Q: What does HSE06 give for an In vacancy close to the interface between HfO$_2$ and the In-terminated InAs(001) surface ((2 As, 2 O)-coordinated site in InAs, d = 1.0 Å from interface 2, lower cation-terminated (001) face in contact with HfO$_2$) (remark: one site in one model; shallow levels aren't counted; the defect moves or rebonds away from this site)?
A: The stable charge across the gap of InAs is 3 e.